First-principles data

compound & symmetry & method & result \\
\hline
TiTaNb$_{2}$W$_{4}$ & C2/m, #12 & PET-OMat-S (machine-learned potential) & lowest optical-branch frequency at the BZ center (negative for an imaginary mode) 120.7 cm⁻¹ \\
Zr$_{7}$TiSi$_{8}$ & Cm, #8 & r2SCAN meta-GGA & theoretical band gap 0.00 eV \\